First-principles data

At the PET-OMat-S (machine-learned potential) level, a substitutional vanadium impurity at the Ti site in AlPtCoTi (I-4m2, #119) (sublattice concentration 1/8) shows a substitution energy E$_{sub}$ of 1.05 eV.
According to rVV10, the Br$_{Te}$ defect in Hf$_{3}$S$_{3}$Se$_{2}$Te (P3m1, #156) (sublattice concentration 1/4) has a substitution energy E$_{sub}$ of -1.04 eV.
According to HSE06, the Zr$_{Sb}$ defect (next to 6 Se) in Sb$_{2}$Se$_{2}$Te (R3m, #160) (sublattice concentration 1/14) (remark: doubtful: it includes the strain energy of another functional's geometry) has a substitution energy E$_{sub}$ of -2.96 eV.
At the r2SCAN+rVV10 level, the Fe$_{Mo}$ defect in wolframite-type MoMgO$_{4}$ (sublattice concentration 1/4) shows a substitution energy E$_{sub}$ of 6.37 eV.